Simulation summary

compound  case  functional  remark  core-level Pd 3d5/2 binding energy (from the Fermi level, calibrated to one measured line) [eV]  core-level Pd 3d5/2 binding-energy shift (relative to the substrate's own line) [eV]
uncovered (111) face of palladium  surface Pd atom (bonded to 9 Pd, and to 2 Si of the adsorbate; 0.1 Å above the adsorbate-free surface's top heavy atom) beside reacted Si2H6 (split into 2 × SiH (on Pd) and 4 × H (on Pd)), adsorption density 0.95 nm⁻²  PBEsol ΔSCF on r2SCAN+rVV10 geometries  its lab check passed, but had no case like this; other products may be lower  336.36  1.27